Task: estimate the DFT-r2SCAN result for Ti2MgZnGa2 [P-3m1] (2 + 2 superlattice).
Answer: mass per unit volume 5.624 g/cm³, average nearest-neighbour interatomic distance 2.630 Å, cell length a 4.333 Å, c 11.80 Å, average distance from Zn to its 3 nearest neighbors 2.502 Å and average distance from Mg to its 3 nearest neighbors 2.503 Å

Q: What does DFT-HSE06 give for GeZrO₃ [R3m, #160]?
A: The mass per unit volume is 4.916 g/cm³, the average nearest-neighbour interatomic distance is 1.974 Å, the cell length a is 5.809 Å, the c is 7.347 Å and the average distance from Zr to its 6 nearest neighbors is 2.121 Å.

Q: What does SevenNet-l3i5 (machine-learned potential) give for Au₂In₂Bi [P3m1, #156]?
A: The E_f is -0.07 eV atom⁻¹.

Q: What does DFT-PBEsol give for HfZrCoNi [Amm2, #38]?
A: The computed electronic band gap is 0.00 eV.

Q: What does LDA (VWN) give for LaZrCo₂SiGe [P2/m, #10] (SL with (m, n) = (1, 1))?
A: The D(E) averaged from about 0.4 eV below to about 0.4 eV above E_F is 0.702 states/eV per atom.

Task: estimate the DFT-HSE06 result for HfZrGe2 [Pmc21] (2 + 2 superlattice).
Answer: computed electronic band gap 0.00 eV

Q: What does PET-OMat-S (machine-learned potential) give for Ba2CPNI2 [Cm]?
A: The E_f is -1.15 eV atom⁻¹.

Task: estimate the DFT-PBEsol result for ordered Ta₀.₅Nb₀.₅Fe₂Pt [P4/mmm, #123] (SL with (m, n) = (2, 2)).
Answer: D(E) averaged from about 0.4 eV below to about 0.4 eV above E_F 0.886 states/eV per atom, spin polarization near E_F -51.38 %, largest local magnetic moment (spin contribution) 1.696 μB, MAE (positive for easy axis) 0.491 meV per atom, K_u 5.929 MJ/m³ and local orbital moment on the most magnetic species 0.045 μB

Task: estimate the HSE06+BSE result for a nanosheet of PbZnSe₂.
Answer: exciton binding energy (lowest direct state) 0.430 eV

Q: What does DFT-HSE06 give for Mg₂ZnAs₂ [P3m1, #156]?
A: The mean atomic volume is 20.1 Å^3/atom.

Task: estimate the DFT-r2SCAN result for CsAgCdSe₂ [I4̄m2, #119].
Answer: m_h* (harmonic average over directions) 0.580 m₀

Q: What does DFT-r2SCAN give for a sheet of SnZnS2 (two layers, parallel, S over a hollow) (remark: doubtful)?
A: The work function is 3.27 eV.